Crystal, Symmetry, System, Method, Remark, Result
Ga₂Al₂SiO₈, "C2/m, monoclinic", -, DFT-PBEsol, -, directional harmonic mean hole mass ⟨1/mh*⟩⁻¹ 3.304 m_e; shear modulus (VRH average) 100.3 GPa; E_VRH 254.2 GPa; νH 0.267; isotropic aggregate VP 8.384 km s⁻¹
BaSr3Sn4O12, Im-3m, -, DFT-PBEsol, doubtful, directional harmonic mean hole mass ⟨1/mh*⟩⁻¹ 0.990 m_e
Sn₃SiC₄, "P-43m, cubic", -, DFT-PBEsol, -, directional harmonic mean hole mass ⟨1/mh*⟩⁻¹ 0.496 m_e; shear modulus (VRH average) 101.9 GPa; E_VRH 250.5 GPa; highest Γ-point phonon frequency of the simulation cell 691.3 cm⁻¹; ΔE_mix vs. F-43m SiC and F-43m SnC 61.16 meV/atom; νH 0.229
Cs₂SnPbCl₃Br₃, "Pm, monoclinic", -, DFT-PBE, -, directional harmonic mean hole mass ⟨1/mh*⟩⁻¹ 0.208 m_e; ΔE_mix vs. Amm2 Cs₂Pb₂Cl₃Br₃ and Amm2 Cs₂Sn₂Cl₃Br₃ 1.769 meV/atom
HfPtSSe₃, "Pm, monoclinic", "two-dimensional structure, layer count 1", PBE+D3(BJ), -, directional harmonic mean hole mass ⟨1/mh*⟩⁻¹ 0.472 m_e
LiZnPTe₂Se₂, "C2, monoclinic", -, DFT-PBEsol, -, directional harmonic mean hole mass ⟨1/mh*⟩⁻¹ 0.580 m_e; ΔE_mix vs. I-4 LiZnPTe₄ and I-4 LiZnPSe₄ 3.049 meV/atom
BiSb₃S₃Te₃, "Cm, monoclinic", -, r²SCAN+D3(BJ), doubtful: the gap is so narrow that the bands may be inverted, directional harmonic mean hole mass ⟨1/mh*⟩⁻¹ 0.149 m_e
In₂SeS, "Pm, monoclinic", "two-dimensional structure, layer count 1", r²SCAN+D3(BJ), doubtful, directional harmonic mean hole mass ⟨1/mh*⟩⁻¹ 4.044 m_e
NaYS2, R-3m, -, DFT (LDA), -, directional harmonic mean hole mass ⟨1/mh*⟩⁻¹ 0.525 m_e
In₂Al₅AsSb₆, "Cm, monoclinic", -, DFT-PBEsol, -, directional harmonic mean hole mass ⟨1/mh*⟩⁻¹ 0.134 m_e
In₆AlGaN₈, "Cm, monoclinic", -, LAK, doubtful, directional harmonic mean hole mass ⟨1/mh*⟩⁻¹ 0.726 m_e
In₂GaAlO₆, "R3, rhombohedral", -, DFT-PBE, -, directional harmonic mean hole mass ⟨1/mh*⟩⁻¹ 1.753 m_e; ΔE_mix vs. R3 In₃AlO₆ and R3 Ga₃AlO₆ 11.14 meV/atom
ScNbCo₂Sb₂, "R3m, rhombohedral", -, DFT (LDA), doubtful, directional harmonic mean hole mass ⟨1/mh*⟩⁻¹ 1.161 m_e
Ba6N2AsP, Fm-3m, -, mBJ, -, directional harmonic mean hole mass ⟨1/mh*⟩⁻¹ 0.513 m_e
WTeS, "C2/m, monoclinic", -, vdW-DF2, doubtful: the result may have an error that comes from the set-up or the analysis, directional harmonic mean hole mass ⟨1/mh*⟩⁻¹ 1.103 m_e
GeHf₃Sn₂N₈, "Pm, monoclinic", -, DFT-PBE, doubtful, directional harmonic mean hole mass ⟨1/mh*⟩⁻¹ 2.176 m_e
La₃YAl₄O₁₂, "Im-3m, cubic", -, mBJ, doubtful, directional harmonic mean hole mass ⟨1/mh*⟩⁻¹ 0.999 m_e
cadmium chloride (CdCl₂), "P-4m2, tetragonal", "two-dimensional structure, 2-layer", PBE+D3(BJ), doubtful, directional harmonic mean hole mass ⟨1/mh*⟩⁻¹ 1.423 m_e
Sc2GaAl3N6, C2/m, -, DFT-r2SCAN, -, directional harmonic mean hole mass ⟨1/mh*⟩⁻¹ 0.521 m_e
wulfenite (lead molybdate), -, -, DFT-PBE, -, directional harmonic mean hole mass ⟨1/mh*⟩⁻¹ 1.432 m_e
NaBiSeS, I41md, -, WC, "doubtful: the k-points may have missed a band edge, or a crossing of bands", directional harmonic mean hole mass ⟨1/mh*⟩⁻¹ 0.150 m_e
Zn2PI, P3m1, -, DFT-PBEsol, -, directional harmonic mean hole mass ⟨1/mh*⟩⁻¹ 0.245 m_e; shear modulus (VRH average) 14.90 GPa; E_VRH 38.83 GPa; C11 97.98 GPa; C12 39.56 GPa
Ga₂TeSe, "R3m, rhombohedral", "two-dimensional structure, 2-layer", PBE+D3(BJ), -, directional harmonic mean hole mass ⟨1/mh*⟩⁻¹ 0.208 m_e
Ga₃AsP₂O₁₂, "C2, monoclinic", -, DFT-PBEsol, doubtful, directional harmonic mean hole mass ⟨1/mh*⟩⁻¹ 3.561 m_e